Calculated properties

| formula | system | method | remark | second-order elastic constant C44 [GPa] | second-order elastic constant C55 [GPa] | second-order elastic constant C66 [GPa] |
|---|---|---|---|---|---|---|
| polar orthorhombic (Pca21) Hf0.5Zr0.5O2 with Zn on 6.25% of the cation sites and W on 6.25% of the cation sites | stress-free, one quasi-random Hf14Zr14Zn2W2O64 cell, single domain, axis 1 the long one and 3 along the polarization as counted from fluorite | HSE06 | not checked against measurements | 84 | 71 | 103 |
| Ba- and W-codoped o-ZrO2 (Pca2₁), Ba at 3.12% and W at 3.12% of the cation sublattice | zero stress, single Zr30BaWO64 SQS, single domain, axis 1 ∥ long axis, axis 3 ∥ P (fluorite reference) | r2SCAN+rVV10 | not checked against measurements | 82 | 79 | 113 |
| Ge- and Sn-codoped o-ZrO2 (Pca2₁), Ge at 6.25% and Sn at 6.25% of the cation sublattice | zero stress, single Zr28Ge2Sn2O64 SQS, single domain, axis 1 ∥ long axis, axis 3 ∥ P (fluorite reference) | r2SCAN | not checked against measurements; the polar phase is strongly distorted | 74 | 23 | 83 |
| polar orthorhombic (Pca21) HfO2 with Y on 12.5% of the cation sites and W on 6.25% of the cation sites | stress-free, one quasi-random Hf26Y4W2O64 cell, single domain, axis 1 the long one and 3 along the polarization as counted from fluorite | LDA | not checked against measurements | 89 | 87 | 124 |
| polar orthorhombic (Pca21) ZrO2 with Ga on 12.5% of the cation sites and compensating vacancies on 3.12% of the O sites | (111) layer strained biaxially by 0%, random alloy modelled by a single Zr28Ga4O62 SQS, no domain walls, long axis as 1 and polarization direction as 3, fluorite taken as the nonpolar reference | LDA | not checked against measurements; the polar phase is strongly distorted | 64 | 51 | 68 |
| Sr- and Mo-codoped o-HfO2 (Pca2₁), Sr at 3.12% and Mo at 3.12% of the cation sublattice | zero stress, single Hf30SrMoO64 SQS, single domain, axis 1 ∥ long axis, axis 3 ∥ P (fluorite reference) | LDA | not checked against measurements | 91 | 94 | 135 |